Simulation summary

Calculations on CoCaSi<sub>2</sub> [P2<sub>1</sub>/m] with DFT (r2SCAN) yield a formation energy of -0.53 eV per atom.